Li$_2$PbSn$_2$ in No. 65 by DFT (r2SCAN) => ΔE$_f$ -0.2 eV atom⁻¹